SiGe (Imm2), (001) plane strained biaxially by -0.8% by r²SCAN → longest distance from Ge to its first shell of neighbours 2.475 Å, strain normal to the (001) plane 0.544 %
SnGe (C2/m), at a pressure of 8 GPa by r²SCAN → longest distance from Ge to its first shell of neighbours 2.562 Å, change in volume -10.70 %
Sr6SiGeO2 (Imm2), at a pressure of 2 GPa by r²SCAN → longest distance from Ge to its first shell of neighbours 3.934 Å, change in volume -3.589 %
V5Ge (Cmmm), at a pressure of 5 GPa by r²SCAN → longest distance from Ge to its first shell of neighbours 3.113 Å, change in volume -2.407 %